Formula, Symmetry, Case, Method, Calculated band gap [eV]
Cs2GeCl5Br, #107, +3% uniaxial deformation along [001], DFT-LDA, 1.93